First-principles data

PBEsol on r2SCAN+rVV10 geometries run on anatase TiO2 with 1 Ca for Ti and 2 Ta for Ti in 16 formula units, lowest arrangement found, stress-free, space group P1, the ideal anatase cell's axes a ≤ b (remark: not checked against measurements) finished: average tantalum Born charge along a = 7.83 e, mean Born charge of tantalum in the b direction = 6.45 e, avg. Ta Born effective charge (BEC, cc component) = 6.61 e, average oxygen Born charge along a = -3.14 e, mean Born charge of oxygen in the b direction = -3.10 e, avg. O Born effective charge (BEC, cc component) = -2.74 e